1. one Zr atom on suspended single-layer 1H-MoTe2 with two vertically aligned Te vacancies, one per face, at the transition state for passing through: r²SCAN+rVV10 deformation energy of the sheet 2.50 eV
2. one Cr atom on free-standing pristine monolayer MoS2 in the 1H phase, under 6% biaxial tension, at the transition state for passing through: r²SCAN+rVV10 deformation energy of the sheet 3.25 eV
3. one Mo atom on free-standing monolayer 1H-MoSe2 with two neighbouring empty Se columns, at the transition state for passing through: r²SCAN+rVV10 deformation energy of the sheet 1.33 eV
4. one Sc atom on suspended single-layer 1H-WS2 with a pair of neighbouring V_S in the upper face, at the transition state for passing through: r²SCAN+rVV10 deformation energy of the sheet 6.33 eV
5. one Zr atom on free-standing monolayer 1H-MoSe2 with one Se vacancy in the upper face, at the transition state for passing through: r²SCAN+rVV10 (remark: the highest hop lies on one face, not in the crossing) deformation energy of the sheet 0.48 eV